| Compound | Symmetry | Functional | Result |
|---|---|---|---|
| Zn2WMoO6 | P21/c | r2SCAN+U | hole band mass in a direction inclined at 14° to [100] 2.4 m₀; hole effective mass along [010] 3.1 m₀; hole eff. mass (14° from ab-plane normal) 13 m₀ |
| Sr4FeSnO8 | P4/mmm | r2SCAN+U | net magnetization 0.29 μ_B/atom |
| ordered VW0.5Mo0.5 | P4/mmm | r2SCAN | mean atoms-in-molecules (AIM) basin volume for V 10.4 Å³; mean atoms-in-molecules (AIM) basin volume for W 18.9 Å³; mean atoms-in-molecules (AIM) basin volume for Mo 17.6 Å³ |
| LaFeGe2 | P-1 | r2SCAN | volume dependence of the magnetic moment, ∂ln m/∂ln V 1.00; bulk modulus under hydrostatic loading 84.5 GPa |